Computed values

crystal & space group & system & theory & result \\
\hline
CdI2-type NiO$_{2}$ & - & - & vdW-DF2 & heat of formation -0.92 eV atom⁻¹ \\
AlKF$_{4}$ & #119 & - & PET-MAD-S 1.6 (machine-learned potential) & minimum optical phonon frequency ω$_{min}$ at the Γ point (imaginary modes negative) -51.88 cm⁻¹ \\
ZrHf$_{2}$O$_{6}$ & #164 & at 15 GPa & PBE & hole eff. mass (directional harmonic avg.) 0.711 m₀ \\
fcc VH$_{2}$ & - & - & MACE-MPA-0 (machine-learned potential) & bulk modulus 198 GPa \\